Computed values

## Sr4SnTe5 (No. 79)
r2SCAN+rVV10 results
single-axis rms displacement u_rms (Sr, 0 K): 0.046 angstrom
single-axis rms displacement u_rms (Sn, 0 K): 0.048 angstrom
single-axis rms displacement u_rms (Te, 0 K): 0.042 angstrom

## La2O2Se (lanthanum oxyselenide) (No. 194)
r2SCAN results
single-axis rms displacement u_rms (La, 0 K): 0.033 angstrom
single-axis rms displacement u_rms (O, 0 K): 0.059 angstrom
single-axis rms displacement u_rms (Se, 0 K): 0.042 angstrom

## Cr3Si-type V3Pt
r2SCAN results
single-axis rms displacement u_rms (V, 0 K): 0.040 angstrom
single-axis rms displacement u_rms (Pt, 0 K): 0.028 angstrom

## wurtzite cuprous iodide (No. 186)
r2SCAN+rVV10 results
single-axis rms displacement u_rms (Cu, 0 K): 0.057 angstrom
single-axis rms displacement u_rms (I, 0 K): 0.042 angstrom

## NiCuSb2 (P-3m1)
r2SCAN results
single-axis rms displacement u_rms (Ni, 0 K): 0.044 angstrom
single-axis rms displacement u_rms (Cu, 0 K): 0.048 angstrom
single-axis rms displacement u_rms (Sb, 0 K): 0.037 angstrom

## O3-NaRhO2
r2SCAN results
single-axis rms displacement u_rms (Na, 0 K): 0.059 angstrom
single-axis rms displacement u_rms (Rh, 0 K): 0.029 angstrom
single-axis rms displacement u_rms (O, 0 K): 0.050 angstrom

## La4NiCo3O12 (No. 2)
r2SCAN+U results
single-axis rms displacement u_rms (La, 0 K): 0.033 angstrom
single-axis rms displacement u_rms (Ni, 0 K): 0.036 angstrom
single-axis rms displacement u_rms (Co, 0 K): 0.034 angstrom
single-axis rms displacement u_rms (O, 0 K): 0.058 angstrom

## SrBe3O4 (No. 190)
r2SCAN results
single-axis rms displacement u_rms (Sr, 0 K): 0.039 angstrom
single-axis rms displacement u_rms (Be, 0 K): 0.057 angstrom
single-axis rms displacement u_rms (O, 0 K): 0.055 angstrom

## CaP6N12H4 (No. 64)
r2SCAN results
single-axis rms displacement u_rms (Ca, 0 K): 0.050 angstrom
single-axis rms displacement u_rms (P, 0 K): 0.038 angstrom
single-axis rms displacement u_rms (N, 0 K): 0.054 angstrom
single-axis rms displacement u_rms (H, 0 K): 0.141 angstrom

## Sc2SiS (R-3m)
r2SCAN results
single-axis rms displacement u_rms (Sc, 0 K): 0.046 angstrom
single-axis rms displacement u_rms (Si, 0 K): 0.049 angstrom
single-axis rms displacement u_rms (S, 0 K): 0.048 angstrom

## Rb2SeO4 (Pnma)
r2SCAN results
single-axis rms displacement u_rms (Rb, 0 K): 0.053 angstrom
single-axis rms displacement u_rms (Se, 0 K): 0.043 angstrom
single-axis rms displacement u_rms (O, 0 K): 0.078 angstrom

## ordered ZnGe0.5Si0.5N2 (No. 4)
r2SCAN results
single-axis rms displacement u_rms (Zn, 0 K): 0.039 angstrom
single-axis rms displacement u_rms (Ge, 0 K): 0.032 angstrom
single-axis rms displacement u_rms (Si, 0 K): 0.038 angstrom
single-axis rms displacement u_rms (N, 0 K): 0.048 angstrom

## W6Co6C (Fd-3m)
r2SCAN results
single-axis rms displacement u_rms (W, 0 K): 0.028 angstrom
single-axis rms displacement u_rms (Co, 0 K): 0.038 angstrom
single-axis rms displacement u_rms (C, 0 K): 0.049 angstrom

## In2TeSe4 (No. 87)
r2SCAN+rVV10 results
single-axis rms displacement u_rms (In, 0 K): 0.044 angstrom
single-axis rms displacement u_rms (Te, 0 K): 0.043 angstrom
single-axis rms displacement u_rms (Se, 0 K): 0.046 angstrom

## half-Heusler ZrPdPb (No. 216)
r2SCAN results
single-axis rms displacement u_rms (Zr, 0 K): 0.036 angstrom
single-axis rms displacement u_rms (Pd, 0 K): 0.035 angstrom
single-axis rms displacement u_rms (Pb, 0 K): 0.031 angstrom

## MgFeSiO4 (No. 62)
r2SCAN+U results
single-axis rms displacement u_rms (Mg, 0 K): 0.050 angstrom
single-axis rms displacement u_rms (Fe, 0 K): 0.042 angstrom
single-axis rms displacement u_rms (Si, 0 K): 0.040 angstrom
single-axis rms displacement u_rms (O, 0 K): 0.054 angstrom

## NiGe(BO3)2 (R-3)
r2SCAN+U results
single-axis rms displacement u_rms (Ni, 0 K): 0.038 angstrom
single-axis rms displacement u_rms (Ge, 0 K): 0.032 angstrom
single-axis rms displacement u_rms (B, 0 K): 0.049 angstrom
single-axis rms displacement u_rms (O, 0 K): 0.049 angstrom

## GaAlTeO6 (P42nm)
r2SCAN results
single-axis rms displacement u_rms (Ga, 0 K): 0.035 angstrom
single-axis rms displacement u_rms (Al, 0 K): 0.042 angstrom
single-axis rms displacement u_rms (Te, 0 K): 0.026 angstrom
single-axis rms displacement u_rms (O, 0 K): 0.050 angstrom

## Li2SnS3 (No. 15)
r2SCAN results
single-axis rms displacement u_rms (Li, 0 K): 0.109 angstrom
single-axis rms displacement u_rms (Sn, 0 K): 0.037 angstrom
single-axis rms displacement u_rms (S, 0 K): 0.053 angstrom

## MgPd2PtO6 (No. 65)
r2SCAN results
single-axis rms displacement u_rms (Mg, 0 K): 0.058 angstrom
single-axis rms displacement u_rms (Pd, 0 K): 0.028 angstrom
single-axis rms displacement u_rms (Pt, 0 K): 0.026 angstrom
single-axis rms displacement u_rms (O, 0 K): 0.050 angstrom

## AuTaS2 (No. 187)
r2SCAN results
single-axis rms displacement u_rms (Au, 0 K): 0.039 angstrom
single-axis rms displacement u_rms (Ta, 0 K): 0.027 angstrom
single-axis rms displacement u_rms (S, 0 K): 0.042 angstrom

## BaGd2NiO5 (No. 71)
r2SCAN+U results
single-axis rms displacement u_rms (Ba, 0 K): 0.039 angstrom
single-axis rms displacement u_rms (Gd, 0 K): 0.030 angstrom
single-axis rms displacement u_rms (Ni, 0 K): 0.041 angstrom
single-axis rms displacement u_rms (O, 0 K): 0.060 angstrom

## K5AuO2Te (No. 123)
r2SCAN+rVV10 results
single-axis rms displacement u_rms (K, 0 K): 0.066 angstrom
single-axis rms displacement u_rms (Au, 0 K): 0.037 angstrom
single-axis rms displacement u_rms (O, 0 K): 0.065 angstrom
single-axis rms displacement u_rms (Te, 0 K): 0.046 angstrom

## SmOCl (samarium oxychloride) (No. 129)
r2SCAN results
single-axis rms displacement u_rms (Sm, 0 K): 0.032 angstrom
single-axis rms displacement u_rms (O, 0 K): 0.053 angstrom
single-axis rms displacement u_rms (Cl, 0 K): 0.057 angstrom

## ordered Cd0.5Zn0.5Te0.5Se0.5 (No. 160)
r2SCAN+rVV10 results
single-axis rms displacement u_rms (Cd, 0 K): 0.047 angstrom
single-axis rms displacement u_rms (Zn, 0 K): 0.050 angstrom
single-axis rms displacement u_rms (Te, 0 K): 0.040 angstrom
single-axis rms displacement u_rms (Se, 0 K): 0.045 angstrom

## CuGa5O8 (No. 216)
r2SCAN results
single-axis rms displacement u_rms (Cu, 0 K): 0.051 angstrom
single-axis rms displacement u_rms (Ga, 0 K): 0.037 angstrom
single-axis rms displacement u_rms (O, 0 K): 0.051 angstrom

## Al2Te5 (No. 12)
r2SCAN+rVV10 results
single-axis rms displacement u_rms (Al, 0 K): 0.057 angstrom
single-axis rms displacement u_rms (Te, 0 K): 0.043 angstrom

## LiI (Fm-3m)
r2SCAN+rVV10 results
single-axis rms displacement u_rms (Li, 0 K): 0.118 angstrom
single-axis rms displacement u_rms (I, 0 K): 0.047 angstrom

## Na2CaP2O7 (sodium calcium pyrophosphate) (No. 2)
r2SCAN results
single-axis rms displacement u_rms (Na, 0 K): 0.071 angstrom
single-axis rms displacement u_rms (Ca, 0 K): 0.049 angstrom
single-axis rms displacement u_rms (P, 0 K): 0.044 angstrom
single-axis rms displacement u_rms (O, 0 K): 0.063 angstrom

## CaAl2As2 (R-3m)
r2SCAN results
single-axis rms displacement u_rms (Ca, 0 K): 0.053 angstrom
single-axis rms displacement u_rms (Al, 0 K): 0.054 angstrom
single-axis rms displacement u_rms (As, 0 K): 0.042 angstrom

## GeNb3S6 (No. 193)
r2SCAN results
single-axis rms displacement u_rms (Ge, 0 K): 0.058 angstrom
single-axis rms displacement u_rms (Nb, 0 K): 0.034 angstrom
single-axis rms displacement u_rms (S, 0 K): 0.046 angstrom

## Cs2PtCl4 (cesium tetrachloroplatinate) (No. 123)
r2SCAN+rVV10 results
single-axis rms displacement u_rms (Cs, 0 K): 0.052 angstrom
single-axis rms displacement u_rms (Pt, 0 K): 0.040 angstrom
single-axis rms displacement u_rms (Cl, 0 K): 0.063 angstrom